| formula | symmetry | functional | incompressibility [GPa] |
|---|---|---|---|
| trigonal YScInN$_3$ | P3m1 | PET-MAD-S 1.6 (machine-learned potential) | 173 |
| orthorhombic Ti$_2$HfCN$_2$ | Imm2 | PET-OMAD-S (machine-learned potential) | 260 |
| tetragonal V$_3$S$_2$ | I4/mmm | rVV10 | 77 |
| tetragonal Ta$_4$CuGa | I422 | DFT (PBEsol) | 211 |
| rhombohedral ordered PbS$_{0.5}$Se$_{0.5}$ | R$\bar{3}$m | DFT (PBEsol) | 57 |
| cubic YRu | Pm$\bar{3}$m | HSEsol+SOC | 130 |
| trigonal ordered ZrS$_{1.5}$Se$_{0.5}$ | P$\bar{3}$m1 | MACE-MPA-0+D3(BJ) (machine-learned potential) | 40 |
| tetragonal SrAgCuGe$_2$ | I$\bar{4}$m2 | PET-OMAD-S (machine-learned potential) | 71 |